First-principles data

| Formula | System | Functional | Remark | E(+1/0) − E_V, with E_V of amorphous ZrO2 [eV] |
|---|---|---|---|---|
| V_O near the a-ZrO2/a-Al2O3 interface | at a depth of 1.1 Å in amorphous Al2O3 from interface 2, with 2 Al and 1 Zr nearest neighbors | HISS | one site in one model; a metastable level in HSE06; the same calculation in HSE06 missed its lab check | 4.34 |